Relaxed structures from a DFT study of interstitial Ni at the 30° Shockley partial in Ge (Fd-3m)

They can include metastable forms and reference structures, such as a clean host or a free molecule. Learned potentials proposed many of the starting structures, and made any amorphous part.

The defect in the dipole's cell (Ge576Ni), relaxed in r2SCAN:
577
Lattice="21.4749 -19.7064 0.976 20.3655 19.7064 -0.8394 0 0 16.0607" pbc="T T T"
Ge 12.51 9.427 -0.345
Ge 28.775 10.244 -0.277
Ge 17.222 6.15 -0.168
Ge 26.499 6.956 -0.185
Ge 19.522 9.421 -0.156
Ge 26.474 9.407 -0.198
Ge 14.846 10.248 -0.223
Ge 21.843 10.235 -0.15
Ge 14.866 12.724 -0.205
Ge 21.946 2.86 -0.054
Ge 17.278 3.689 -0.097
Ge 24.251 3.682 -0.079
Ge 24.191 6.137 -0.137
Ge 19.545 6.961 -0.139
Ge 21.848 12.695 -0.121
Ge 17.208 13.529 -0.134
Ge 24.165 13.512 -0.147
Ge 17.262 15.995 -0.053
Ge 24.202 15.97 -0.08
Ge 19.608 16.811 -0.032
Ge 19.748 -0.415 0.085
Ge 15.198 0.405 0.072
Ge 22.049 0.404 0.063
Ge 12.933 -0.43 0.153
Ge 12.969 -2.902 0.287
Ge 26.893 -2.868 0.264
Ge 29.305 -6.976 0.416
Ge 10.747 -6.306 0.462
Ge 31.629 -6.134 0.516
Ge 10.739 -3.898 0.459
Ge 31.664 -3.655 0.45
Ge 8.411 -7.029 0.584
Ge 6.139 -2.897 0.699
Ge 33.98 -2.748 0.774
Ge 6.202 -0.411 0.874
Ge 3.946 0.429 0.973
Ge 41.288 -0.424 1.113
Ge 38.998 0.416 1.178
Ge 4.232 2.887 1.203
Ge 6.602 3.688 1.28
Ge 6.648 6.155 1.366
Ni 34.376 -0.472 1.471
Ge 34.575 3.753 1.523
Ge 34.59 6.193 1.555
Ge 8.997 6.943 1.577
Ge 11.346 10.277 1.634
Ge 13.71 6.14 1.741
Ge 29.969 6.994 1.68
Ge 29.947 9.436 1.698
Ge 9.598 -0.655 1.793
Ge 11.434 2.811 1.751
Ge 32.303 2.882 1.766
Ge 13.754 3.672 1.829
Ge 27.674 6.143 1.809
Ge 16.037 6.965 1.822
Ge 16.023 9.433 1.796
Ge 18.353 10.244 1.846
Ge 25.314 10.225 1.817
Ge 25.311 12.676 1.841
Ge 18.459 2.865 1.935
Ge 25.426 2.862 1.929
Ge 20.772 3.681 1.94
Ge 27.723 3.688 1.867
Ge 20.713 6.139 1.879
Ge 23.027 6.954 1.87
Ge 23.001 9.41 1.854
Ge 18.366 12.709 1.876
Ge 20.695 13.521 1.895
Ge 30.184 -0.368 2.048
Ge 25.563 0.405 2.02
Ge 20.745 15.982 1.97
Ge 23.07 16.806 1.951
Ge 16.287 -0.419 2.133
Ge 23.259 -0.418 2.06
Ge 11.747 0.383 2.133
Ge 18.587 0.409 2.09
Ge 18.767 -16.814 2.2
Ge 21.087 -15.984 2.177
Ge 21.069 -3.689 2.208
Ge 16.421 -2.877 2.225
Ge 23.383 -2.873 2.211
Ge 21.142 -13.524 2.254
Ge 16.527 -12.69 2.315
Ge 23.467 -12.708 2.265
Ge 16.527 -10.238 2.338
Ge 23.482 -10.245 2.298
Ge 18.838 -9.42 2.296
Ge 25.81 -9.433 2.342
Ge 18.813 -6.964 2.281
Ge 25.798 -6.968 2.322
Ge 14.173 -6.168 2.349
Ge 21.127 -6.146 2.268
Ge 14.128 -3.713 2.292
Ge 28.092 -3.681 2.313
Ge 28.126 -6.148 2.399
Ge 9.581 -3.012 2.433
Ge 30.411 -2.816 2.373
Ge 30.491 -10.276 2.505
Ge 11.898 -9.468 2.462
Ge 11.882 -7.027 2.482
Ge 32.443 0.507 2.488
Ge 32.836 -6.94 2.557
Ge 7.254 -6.221 2.61
Ge 35.166 -6.084 2.738
Ge 7.275 -3.781 2.652
Ge 35.21 -3.572 2.812
Ge 7.577 0.375 2.799
Ge 37.592 -2.849 2.932
Ge 2.831 -0.428 2.973
Ge 0.547 0.419 3.037
Ge 37.808 -0.388 3.156
Ge 35.525 0.49 3.223
Ge 7.801 2.823 3.269
Ge 35.719 2.922 3.508
Ge 10.176 6.083 3.62
Ge 33.435 7.005 3.58
Ge 10.172 3.585 3.683
Ge 31.12 3.853 3.693
Ge 31.105 6.265 3.697
Ge 12.51 6.943 3.72
Ge 12.512 9.43 3.67
Ge 28.791 10.231 3.734
Ge 17.216 6.144 3.846
Ge 26.51 6.962 3.822
Ge 26.479 9.414 3.813
Ge 14.841 10.271 3.779
Ge 14.852 12.756 3.791
Ge 14.949 2.855 3.881
Ge 28.882 2.881 3.876
Ge 17.271 3.682 3.92
Ge 24.258 3.68 3.932
Ge 24.202 6.137 3.874
Ge 19.539 6.959 3.876
Ge 19.521 9.421 3.856
Ge 21.843 10.236 3.863
Ge 21.855 12.697 3.89
Ge 17.2 13.539 3.88
Ge 24.176 13.513 3.865
Ge 24.223 15.974 3.929
Ge 28.928 0.411 4.002
Ge 21.953 2.862 3.958
Ge 17.257 16.005 3.961
Ge 19.598 16.815 3.992
Ge 19.796 -0.413 4.086
Ge 26.656 -0.417 4.08
Ge 15.073 0.402 4.12
Ge 22.095 0.406 4.063
Ge 22.222 -16.815 4.176
Ge 17.651 -15.96 4.237
Ge 24.561 -15.986 4.196
Ge 17.594 -3.695 4.233
Ge 24.563 -3.694 4.244
Ge 19.897 -2.87 4.204
Ge 12.766 -0.456 4.231
Ge 17.683 -13.51 4.304
Ge 24.622 -13.524 4.276
Ge 19.995 -12.692 4.271
Ge 26.961 -12.713 4.34
Ge 19.999 -10.236 4.301
Ge 22.317 -9.421 4.301
Ge 15.346 -6.974 4.345
Ge 22.294 -6.964 4.286
Ge 17.651 -6.15 4.29
Ge 24.615 -6.152 4.312
Ge 12.97 -2.904 4.309
Ge 26.88 -2.866 4.279
Ge 13.07 -10.269 4.44
Ge 26.987 -10.243 4.364
Ge 15.368 -9.425 4.356
Ge 29.336 -6.944 4.433
Ge 29.326 -9.428 4.484
Ge 10.7 -6.177 4.485
Ge 31.673 -6.081 4.528
Ge 10.682 -3.714 4.49
Ge 31.686 -3.584 4.454
Ge 8.406 -7.027 4.599
Ge 6.183 -2.928 4.704
Ge 6.4 -0.461 4.82
Ge 34.069 -2.801 4.855
Ge 4.099 0.408 4.938
Ge 32.318 0.63 5.057
Ge 41.207 -0.418 5.155
Ge 38.913 0.432 5.229
Ge 4.256 2.877 5.206
Ge 34.491 -0.382 5.282
Ge 6.617 3.679 5.275
Ge 6.658 6.15 5.371
Ge 34.586 3.796 5.515
Ge 32.291 3 5.632
Ge 34.592 6.226 5.574
Ge 9.003 6.941 5.587
Ge 11.344 10.278 5.649
Ge 29.959 7.007 5.739
Ge 29.945 9.446 5.738
Ge 11.403 2.793 5.78
Ge 13.737 3.654 5.848
Ge 13.7 6.127 5.76
Ge 27.665 6.154 5.83
Ge 16.029 6.962 5.832
Ge 16.019 9.433 5.799
Ge 25.313 10.221 5.832
Ge 18.463 2.865 5.946
Ge 27.71 3.7 5.874
Ge 20.715 6.14 5.889
Ge 23.029 6.954 5.879
Ge 23 9.409 5.866
Ge 18.353 10.24 5.857
Ge 18.369 12.705 5.881
Ge 25.306 12.671 5.861
Ge 20.699 13.521 5.903
Ge 30.25 -0.373 5.957
Ge 25.417 2.865 5.951
Ge 20.775 3.682 5.952
Ge 20.759 15.981 5.976
Ge 23.085 16.808 5.957
Ge 16.324 -0.421 6.097
Ge 23.227 -0.417 6.107
Ge 18.614 0.41 6.07
Ge 25.518 0.409 6.08
Ge 18.757 -16.809 6.234
Ge 21.082 -15.981 6.2
Ge 21.066 -3.689 6.227
Ge 16.426 -2.878 6.232
Ge 23.377 -2.872 6.229
Ge 21.137 -13.522 6.272
Ge 16.535 -12.68 6.326
Ge 23.463 -12.7 6.284
Ge 23.483 -10.239 6.313
Ge 18.84 -9.415 6.314
Ge 18.812 -6.962 6.302
Ge 25.806 -6.96 6.335
Ge 21.124 -6.145 6.287
Ge 14.134 -3.715 6.313
Ge 28.102 -3.665 6.325
Ge 11.575 0.356 6.255
Ge 16.529 -10.231 6.355
Ge 25.813 -9.425 6.359
Ge 11.886 -7.03 6.445
Ge 14.178 -6.17 6.357
Ge 28.137 -6.135 6.41
Ge 30.436 -2.809 6.392
Ge 30.494 -10.278 6.519
Ge 11.898 -9.468 6.451
Ge 32.835 -6.94 6.58
Ge 7.248 -6.228 6.631
Ge 9.548 -3.004 6.581
Ge 7.253 -3.79 6.701
Ge 35.178 -6.142 6.788
Ge 35.215 -3.669 6.872
Ge 2.892 -0.424 6.925
Ge 7.393 0.411 6.922
Ge 37.58 -2.874 6.96
Ge 0.601 0.421 6.999
Ge 37.751 -0.407 7.239
Ge 9.53 -0.65 7.254
Ge 7.765 2.845 7.302
Ge 35.456 0.455 7.392
Ge 35.662 2.919 7.503
Ge 10.167 6.085 7.639
Ge 33.432 7.02 7.601
Ge 10.154 3.591 7.705
Ge 31.155 3.717 7.71
Ge 31.137 6.174 7.71
Ge 12.505 6.941 7.736
Ge 12.512 9.425 7.683
Ge 26.497 6.961 7.842
Ge 26.472 9.411 7.831
Ge 14.851 10.241 7.8
Ge 28.775 10.245 7.753
Ge 14.877 12.712 7.818
Ge 14.964 2.854 7.892
Ge 28.871 2.894 7.881
Ge 17.278 3.69 7.93
Ge 24.247 3.685 7.95
Ge 24.19 6.14 7.892
Ge 17.222 6.151 7.856
Ge 19.545 6.961 7.889
Ge 19.522 9.422 7.87
Ge 21.844 10.235 7.878
Ge 21.848 12.695 7.906
Ge 17.216 13.522 7.893
Ge 24.165 13.512 7.881
Ge 24.204 15.97 7.95
Ge 29.057 0.444 7.967
Ge 21.943 2.863 7.975
Ge 17.276 15.984 7.971
Ge 19.617 16.809 7.999
Ge 19.745 -0.414 8.114
Ge 26.755 -0.41 8.065
Ge 15.199 0.404 8.102
Ge 22.043 0.406 8.09
Ge 22.237 -16.816 8.186
Ge 24.574 -15.989 8.199
Ge 19.888 -2.869 8.221
Ge 12.934 -0.431 8.183
Ge 17.617 -15.975 8.26
Ge 17.665 -13.518 8.323
Ge 24.628 -13.527 8.284
Ge 19.983 -12.701 8.288
Ge 26.968 -12.722 8.349
Ge 19.997 -10.242 8.316
Ge 22.316 -9.423 8.317
Ge 22.299 -6.964 8.3
Ge 17.639 -6.147 8.307
Ge 24.621 -6.148 8.326
Ge 17.585 -3.691 8.25
Ge 24.567 -3.688 8.256
Ge 12.969 -2.903 8.317
Ge 26.889 -2.864 8.293
Ge 26.988 -10.25 8.377
Ge 15.362 -9.427 8.373
Ge 15.334 -6.976 8.364
Ge 29.328 -6.947 8.45
Ge 13.051 -10.242 8.461
Ge 29.325 -9.432 8.498
Ge 10.748 -6.307 8.494
Ge 31.662 -6.089 8.55
Ge 10.74 -3.899 8.49
Ge 31.665 -3.592 8.49
Ge 8.411 -7.028 8.614
Ge 6.141 -2.899 8.729
Ge 34.039 -2.832 8.889
Ge 6.202 -0.413 8.9
Ge 3.945 0.428 8.999
Ge 41.299 -0.425 9.139
Ge 39.017 0.418 9.203
Ge 4.234 2.885 9.234
Ge 6.603 3.686 9.309
Ge 34.27 -0.391 9.391
Ge 6.649 6.154 9.397
Ge 34.569 3.768 9.551
Ge 34.587 6.206 9.587
Ge 8.997 6.94 9.606
Ge 29.96 7.009 9.719
Ge 29.945 9.447 9.735
Ge 11.345 10.269 9.662
Ge 9.597 -0.656 9.821
Ge 11.434 2.809 9.78
Ge 32.262 3.005 9.755
Ge 13.711 6.136 9.77
Ge 27.667 6.156 9.84
Ge 16.039 6.959 9.849
Ge 16.027 9.423 9.822
Ge 25.314 10.225 9.849
Ge 13.754 3.67 9.858
Ge 27.713 3.703 9.897
Ge 20.712 6.141 9.909
Ge 23.027 6.955 9.901
Ge 23.001 9.41 9.884
Ge 18.356 10.238 9.875
Ge 18.371 12.7 9.904
Ge 25.311 12.676 9.871
Ge 20.697 13.518 9.924
Ge 25.541 0.41 10.049
Ge 18.458 2.867 9.965
Ge 25.42 2.867 9.959
Ge 20.772 3.683 9.972
Ge 20.748 15.977 10.002
Ge 23.072 16.804 9.981
Ge 23.245 -0.416 10.089
Ge 30.093 -0.387 10.052
Ge 18.587 0.411 10.121
Ge 18.768 -16.816 10.235
Ge 21.088 -15.985 10.208
Ge 21.066 -3.689 10.238
Ge 23.378 -2.871 10.241
Ge 16.287 -0.418 10.164
Ge 11.746 0.382 10.163
Ge 21.14 -13.526 10.284
Ge 16.527 -12.686 10.347
Ge 23.466 -12.708 10.296
Ge 23.482 -10.246 10.327
Ge 18.837 -9.419 10.326
Ge 18.813 -6.964 10.311
Ge 21.125 -6.146 10.298
Ge 14.128 -3.711 10.324
Ge 28.084 -3.679 10.344
Ge 16.421 -2.875 10.256
Ge 16.526 -10.236 10.37
Ge 25.811 -9.432 10.372
Ge 25.799 -6.968 10.35
Ge 14.173 -6.166 10.381
Ge 28.127 -6.145 10.43
Ge 30.404 -2.817 10.425
Ge 32.252 0.646 10.366
Ge 30.492 -10.28 10.535
Ge 11.898 -9.464 10.501
Ge 11.882 -7.024 10.517
Ge 9.581 -3.012 10.463
Ge 32.84 -6.95 10.592
Ge 7.255 -6.224 10.642
Ge 7.276 -3.783 10.684
Ge 35.189 -6.165 10.792
Ge 7.574 0.373 10.828
Ge 35.235 -3.699 10.876
Ge 37.604 -2.897 10.964
Ge 2.838 -0.429 11.001
Ge 0.557 0.416 11.064
Ge 37.893 -0.439 11.198
Ge 35.632 0.393 11.32
Ge 7.8 2.821 11.299
Ge 35.699 2.876 11.505
Ge 10.174 6.078 11.65
Ge 33.437 6.996 11.621
Ge 10.171 3.582 11.713
Ge 31.11 3.868 11.743
Ge 31.099 6.276 11.736
Ge 12.509 6.935 11.749
Ge 12.511 9.418 11.699
Ge 26.478 9.416 11.847
Ge 14.848 10.236 11.817
Ge 28.791 10.229 11.774
Ge 14.866 12.705 11.839
Ge 14.949 2.856 11.912
Ge 28.871 2.89 11.9
Ge 17.216 6.144 11.878
Ge 24.201 6.139 11.908
Ge 19.539 6.959 11.908
Ge 26.509 6.964 11.859
Ge 19.521 9.42 11.889
Ge 21.843 10.235 11.895
Ge 21.856 12.695 11.922
Ge 17.206 13.515 11.914
Ge 24.176 13.513 11.897
Ge 28.899 0.422 12.029
Ge 21.953 2.864 11.99
Ge 17.271 3.682 11.952
Ge 24.258 3.682 11.967
Ge 17.258 15.976 12.003
Ge 24.223 15.973 11.961
Ge 19.597 16.806 12.023
Ge 19.794 -0.411 12.12
Ge 26.636 -0.415 12.103
Ge 22.094 0.408 12.099
Ge 22.223 -16.818 12.206
Ge 24.561 -15.988 12.225
Ge 19.896 -2.869 12.235
Ge 15.073 0.402 12.152
Ge 17.635 -15.985 12.267
Ge 17.672 -13.527 12.334
Ge 24.621 -13.526 12.306
Ge 19.986 -12.704 12.301
Ge 19.993 -10.244 12.33
Ge 22.313 -9.427 12.331
Ge 22.291 -6.968 12.315
Ge 17.651 -6.151 12.321
Ge 24.612 -6.155 12.34
Ge 17.594 -3.695 12.264
Ge 24.556 -3.696 12.272
Ge 12.97 -2.904 12.34
Ge 26.87 -2.864 12.31
Ge 12.765 -0.455 12.262
Ge 26.96 -12.716 12.369
Ge 26.985 -10.246 12.393
Ge 15.368 -9.426 12.388
Ge 15.345 -6.974 12.376
Ge 13.072 -10.275 12.476
Ge 29.324 -9.433 12.513
Ge 29.332 -6.95 12.463
Ge 10.699 -6.175 12.519
Ge 10.682 -3.712 12.522
Ge 31.684 -3.599 12.496
Ge 8.406 -7.028 12.634
Ge 31.67 -6.095 12.56
Ge 6.183 -2.929 12.735
Ge 34.075 -2.849 12.876
Ge 6.4 -0.461 12.851
Ge 32.329 0.606 12.922
Ge 4.098 0.406 12.969
Ge 41.234 -0.428 13.191
Ge 4.255 2.875 13.237
Ge 34.499 -0.43 13.349
Ge 38.952 0.416 13.264
Ge 6.615 3.677 13.304
Ge 6.656 6.146 13.401
Ge 34.597 3.733 13.553
Ge 34.599 6.181 13.604
Ge 9 6.935 13.615
Ge 32.297 2.952 13.651
Ge 11.34 10.264 13.676
Ge 11.402 2.793 13.811
Ge 13.699 6.126 13.792
Ge 29.966 6.993 13.79
Ge 16.021 9.425 13.842
Ge 29.949 9.435 13.778
Ge 30.271 -0.376 13.945
Ge 13.736 3.654 13.88
Ge 27.718 3.697 13.913
Ge 20.715 6.14 13.922
Ge 27.667 6.151 13.864
Ge 16.03 6.956 13.869
Ge 23.029 6.954 13.913
Ge 23 9.409 13.899
Ge 18.353 10.237 13.893
Ge 25.312 10.221 13.865
Ge 18.371 12.701 13.921
Ge 25.306 12.671 13.894
Ge 20.7 13.517 13.937
Ge 18.463 2.866 13.978
Ge 25.423 2.863 13.985
Ge 20.775 3.682 13.984
Ge 20.755 15.978 14.01
Ge 23.082 16.808 13.988
Ge 16.323 -0.42 14.129
Ge 23.232 -0.418 14.141
Ge 18.613 0.41 14.104
Ge 25.528 0.407 14.119
Ge 21.079 -15.986 14.227
Ge 18.756 -16.817 14.261
Ge 21.135 -13.526 14.302
Ge 23.46 -12.704 14.313
Ge 23.481 -10.241 14.342
Ge 18.837 -9.422 14.344
Ge 18.811 -6.966 14.332
Ge 21.123 -6.148 14.317
Ge 14.134 -3.715 14.344
Ge 21.065 -3.69 14.256
Ge 28.096 -3.666 14.348
Ge 16.425 -2.877 14.263
Ge 23.377 -2.874 14.261
Ge 11.573 0.357 14.287
Ge 16.532 -12.694 14.357
Ge 16.527 -10.241 14.385
Ge 25.811 -9.428 14.388
Ge 25.802 -6.962 14.363
Ge 14.177 -6.17 14.388
Ge 28.131 -6.139 14.437
Ge 30.434 -2.821 14.429
Ge 30.489 -10.287 14.549
Ge 11.899 -9.47 14.483
Ge 11.886 -7.032 14.477
Ge 32.827 -6.961 14.612
Ge 9.547 -3.001 14.613
Ge 7.247 -6.227 14.664
Ge 7.252 -3.789 14.733
Ge 35.174 -6.173 14.812
Ge 35.189 -3.713 14.909
Ge 37.557 -2.901 14.985
Ge 2.895 -0.424 14.962
Ge 0.606 0.416 15.038
Ge 7.392 0.412 14.954
Ge 37.771 -0.434 15.247
Ge 9.528 -0.648 15.286
Ge 7.764 2.846 15.333
Ge 35.67 2.851 15.549
Ge 35.466 0.356 15.606
Ge 33.439 6.997 15.627
Ge 10.153 3.592 15.736
Ge 10.166 6.086 15.67
Ge 31.156 6.121 15.748
Ge 31.194 3.645 15.77
Ge 12.504 6.942 15.768
Ge 32.856 -0.441 15.945
Ge 14.964 2.855 15.923
Ge 28.887 2.875 15.915
Ge 29.107 0.429 16.005
Ge 26.786 -0.414 16.098
Ge 22.233 -16.818 16.214
Ge 24.57 -15.993 16.229
Ge 17.605 -15.989 16.286
Ge 24.623 -13.533 16.314
Ge 19.982 -12.705 16.319
Ge 19.996 -10.244 16.347
Ge 22.316 -9.425 16.348
Ge 22.299 -6.965 16.33
Ge 17.639 -6.151 16.337
Ge 17.586 -3.693 16.281
Ge 24.569 -3.689 16.286
Ge 19.889 -2.872 16.252
Ge 17.666 -13.528 16.354
Ge 26.961 -12.731 16.379
Ge 26.978 -10.262 16.407
Ge 15.362 -9.433 16.403
Ge 15.333 -6.98 16.393
Ge 24.622 -6.15 16.356
Ge 13.053 -10.258 16.486
Ge 29.31 -9.451 16.527
